HISS gives an Os dopant on a Hf site in baddeleyite-type HfO2 (net magnetization 3 μB (q = +1), 2 μB (q = 0)) (remark: such values missed their lab check) a reorganization energy in charge state +1, from the optimized geometry of charge state 0 of 0.91 eV, an electron–phonon coupling strength (Huang–Rhys factor) in charge state +1, from the geometry of charge state 0 of 17, an effective vibrational quantum ħΩ at charge +1 along the generalized coordinate Q between charge states +1 and 0 of 46 meV, a reorganization energy in charge state 0, from the optimized geometry of charge state +1 of 0.92 eV, an electron–phonon coupling strength (Huang–Rhys factor) in charge state 0, from the geometry of charge state +1 of 17 and an effective vibrational quantum ħΩ at charge 0 along the generalized coordinate Q between charge states +1 and 0 of 46 meV.
HISS gives a Sb dopant on an Al site in alpha-Al2O3 (R-3c) (net magnetization 1 μB (q = -1), 0 μB (q = -2)) (remark: such values missed their lab check) a reorganization energy in charge state -1, from the optimized geometry of charge state -2 of 1.67 eV, an electron–phonon coupling strength (Huang–Rhys factor) in charge state -1, from the geometry of charge state -2 of 35, an effective vibrational quantum ħΩ at charge -1 along the generalized coordinate Q between charge states -1 and -2 of 41 meV, a reorganization energy in charge state -2, from the optimized geometry of charge state -1 of 1.59 eV, an electron–phonon coupling strength (Huang–Rhys factor) in charge state -2, from the geometry of charge state -1 of 32 and an effective vibrational quantum ħΩ at charge -2 along the generalized coordinate Q between charge states -1 and -2 of 42 meV.
r2SCAN predicts that an Ag dopant on a Ga site in indium gallium zinc oxide (InGaZnO4) (P2/m) (cation-ordered structure, total magnetic moment 1 μB for q = -1 and 0 μB for q = -2) (remark: one charge would lose its carrier to a band; such values missed their lab check) has a reorganization energy in charge state -1, from the optimized geometry of charge state -2 of 1.04 eV, an electron–phonon coupling strength (Huang–Rhys factor) in charge state -1, from the geometry of charge state -2 of 31, an effective vibrational quantum ħΩ at charge -1 along the generalized coordinate Q between charge states -1 and -2 of 29 meV, a reorganization energy in charge state -2, from the optimized geometry of charge state -1 of 0.92 eV, an electron–phonon coupling strength (Huang–Rhys factor) in charge state -2, from the geometry of charge state -1 of 35 and an effective vibrational quantum ħΩ at charge -2 along the generalized coordinate Q between charge states -1 and -2 of 21 meV.
HISS gives a Si dopant on a Ga site paired with a vacant As site in cubic GaAs (net magnetization 1 μB (q = +1), 0 μB (q = 0)) (remark: one charge is never the lowest (negative U); such values missed their lab check) a reorganization energy in charge state +1, from the optimized geometry of charge state 0 of 0.32 eV, an electron–phonon coupling strength (Huang–Rhys factor) in charge state +1, from the geometry of charge state 0 of 18, an effective vibrational quantum ħΩ at charge +1 along the generalized coordinate Q between charge states +1 and 0 of 17 meV, a reorganization energy in charge state 0, from the optimized geometry of charge state +1 of 0.40 eV, an electron–phonon coupling strength (Huang–Rhys factor) in charge state 0, from the geometry of charge state +1 of 19 and an effective vibrational quantum ħΩ at charge 0 along the generalized coordinate Q between charge states +1 and 0 of 21 meV.
r2SCAN predicts that an Os dopant on a Si site in β-Si3N4 (P6_3/m) (M_tot = 2 μ_B at q = -4, M_tot = 1 μ_B at q = -5, metastable state at q = -4) (remark: one charge is never the lowest (negative U); an unsure charge correction; such values missed their lab check) has a reorganization energy in charge state -4, from the optimized geometry of charge state -5 of 0.65 eV, an electron–phonon coupling strength (Huang–Rhys factor) in charge state -4, from the geometry of charge state -5 of 12, an effective vibrational quantum ħΩ at charge -4 along the generalized coordinate Q between charge states -4 and -5 of 41 meV, a reorganization energy in charge state -5, from the optimized geometry of charge state -4 of 0.71 eV, an electron–phonon coupling strength (Huang–Rhys factor) in charge state -5, from the geometry of charge state -4 of 13 and an effective vibrational quantum ħΩ at charge -5 along the generalized coordinate Q between charge states -4 and -5 of 44 meV.
HISS gives a Sn dopant on a Ga site paired with a vacant N site in wurtzite GaN (net magnetization 1 μB (q = +1), 0 μB (q = 0)) (remark: such values missed their lab check) a reorganization energy in charge state +1, from the optimized geometry of charge state 0 of 0.88 eV, an electron–phonon coupling strength (Huang–Rhys factor) in charge state +1, from the geometry of charge state 0 of 50, an effective vibrational quantum ħΩ at charge +1 along the generalized coordinate Q between charge states +1 and 0 of 15 meV, a reorganization energy in charge state 0, from the optimized geometry of charge state +1 of 0.89 eV, an electron–phonon coupling strength (Huang–Rhys factor) in charge state 0, from the geometry of charge state +1 of 38 and an effective vibrational quantum ħΩ at charge 0 along the generalized coordinate Q between charge states +1 and 0 of 21 meV.
DD-r²SCAN gives interstitial H in 4H-SiC (net magnetization 0 μB (q = +1), 1 μB (q = 0)) (remark: one charge is never the lowest (negative U); such values missed their lab check) a reorganization energy in charge state +1, from the optimized geometry of charge state 0 of 2.64 eV.
HISS predicts that a vacant O site in hafnium zirconium oxide (HfZrO4) (Pc) (O site, 2 Hf + 2 Zr neighbours at a mean 2.19 Å, net moment 0 μB at charge 0 and 1 μB at charge -1, metastable form at charge 0) (remark: such values missed their lab check) has a reorganization energy in charge state 0, from the optimized geometry of charge state -1 of 0.93 eV, an electron–phonon coupling strength (Huang–Rhys factor) in charge state 0, from the geometry of charge state -1 of 23, an effective vibrational quantum ħΩ at charge 0 along the generalized coordinate Q between charge states 0 and -1 of 32 meV, a reorganization energy in charge state -1, from the optimized geometry of charge state 0 of 0.80 eV, an electron–phonon coupling strength (Huang–Rhys factor) in charge state -1, from the geometry of charge state 0 of 20 and an effective vibrational quantum ħΩ at charge -1 along the generalized coordinate Q between charge states 0 and -1 of 31 meV.